Calculated properties

formula  theory  remark  activation barrier from the adsorbed reactant [eV]
CCHCHC* dissociation into CHCHC* and C* on Ru(0001)  optB88-vdW//rev-vdW-DF2  the same calculation in rev-vdW-DF2 missed its lab check  1.33